Formula, Theory, Remark, Result
decomposition of adsorbed SiCl2I2 to adsorbed SiClI2 and adsorbed Cl on silicon-terminated TiSi(210) (indexed with b < c < a), harmonic transition-state theory on rev-vdW-DF2, this method missed its lab check on barriers; an adsorbate has partly split; it probably has a faster way to split; no saddle was found on the path, log₁₀ of the forward rate constant k_f (s⁻¹) at 200 °C 11.6; log₁₀ of the forward rate constant k_f (s⁻¹) at 300 °C 12.0; log₁₀ of the forward rate constant k_f (s⁻¹) at 400 °C 12.3
the reaction MoCl5* + SiH3* → MoCl4* + SiH3Cl* on Si-terminated Mo3Si(110), harmonic transition-state theory on optB88-vdW//rev-vdW-DF2, "the same calculation in rev-vdW-DF2 missed its lab check on barriers; close to its periodic image, so may depend on the cell's size", "log10 of the forward rate constant in site⁻¹ s⁻¹ at 200 °C and unit coverages 3.4; log10 of the forward rate constant in site⁻¹ s⁻¹ at 300 °C and unit coverages 5.0; log10 of the forward rate constant in site⁻¹ s⁻¹ at 400 °C and unit coverages 6.1; log10 of the site-normalized backward rate constant in s⁻¹ at unit coverages, 300 °C 0.1"
the reaction AlCl* + H* → Al* + HCl* on Al/Ir-terminated IrAl(110), harmonic transition-state theory on r2SCAN+rVV10//rev-vdW-DF2, the same calculation in rev-vdW-DF2 missed its lab check on barriers, "log10 of the forward rate constant in site⁻¹ s⁻¹ at 200 °C and unit coverages -15.8; log10 of the forward rate constant in site⁻¹ s⁻¹ at 300 °C and unit coverages -10.8; log10 of the forward rate constant in site⁻¹ s⁻¹ at 400 °C and unit coverages -7.3; log10 of the site-normalized backward rate constant in s⁻¹ at unit coverages, 300 °C 12.4"
MoO2F2* + H* → MoO2F* + HF* on Mo(110), harmonic transition-state theory on r2SCAN+rVV10//rev-vdW-DF2, "the same calculation in rev-vdW-DF2 missed its lab check on barriers; only an estimate, as no saddle converged", "log10 of the forward rate constant in site⁻¹ s⁻¹ at 200 °C and unit coverages -6.3; log10 of the forward rate constant in site⁻¹ s⁻¹ at 300 °C and unit coverages -2.6; log10 of the forward rate constant in site⁻¹ s⁻¹ at 400 °C and unit coverages 0.1; log10 of the site-normalized backward rate constant in s⁻¹ at unit coverages, 300 °C 9.1"
the reaction IrO(EtCp)* → IrO* + (EtCp)* on Ir(111), harmonic transition-state theory on optB88-vdW//rev-vdW-DF2, the same calculation in rev-vdW-DF2 missed its lab check on barriers; a much lower path may exist; DFT didn't follow the whole path, "log₁₀ of the forward rate constant k_f (s⁻¹) at 200 °C 1.3; log₁₀ of the forward rate constant k_f (s⁻¹) at 300 °C 3.3; log₁₀ of the forward rate constant k_f (s⁻¹) at 400 °C 4.7; log10 of the site-normalized backward rate constant in s⁻¹ at unit coverages, 300 °C -2.0"
reaction (MeCp)* → cyclo[C(CH2)CHCHCHCH]* + H* on Si-terminated PtSi(011) (axes b < a < c), harmonic transition-state theory on rev-vdW-DF2, "this method missed its lab check on barriers; the barrier may be too low, as DFT didn't follow the whole path", "log₁₀ of the forward rate constant k_f (s⁻¹) at 200 °C 4.9; log₁₀ of the forward rate constant k_f (s⁻¹) at 300 °C 6.5; log₁₀ of the forward rate constant k_f (s⁻¹) at 400 °C 7.5; log10 of the site-normalized backward rate constant in s⁻¹ at unit coverages, 300 °C 0.0"
the reaction H2O* + Cl* → HCl* + OH* on Al-terminated Al3Ta(110), harmonic transition-state theory on rev-vdW-DF2, this method missed its lab check on barriers; a lower minimum lies just before the saddle, log10 of the forward rate constant in site⁻¹ s⁻¹ at 200 °C and unit coverages 8.3; log10 of the forward rate constant in site⁻¹ s⁻¹ at 300 °C and unit coverages 8.9; log10 of the forward rate constant in site⁻¹ s⁻¹ at 400 °C and unit coverages 9.4
the reaction BH3* + Cl* → BH2* + HCl* on Rh(111), harmonic transition-state theory on rev-vdW-DF2, "this method missed its lab check on barriers; probably too high; only an estimate, as no saddle converged", "log10 of the forward rate constant in site⁻¹ s⁻¹ at 200 °C and unit coverages -1.0; log10 of the forward rate constant in site⁻¹ s⁻¹ at 300 °C and unit coverages 2.0; log10 of the forward rate constant in site⁻¹ s⁻¹ at 400 °C and unit coverages 4.1; log10 of the site-normalized backward rate constant in s⁻¹ at unit coverages, 300 °C 11.5"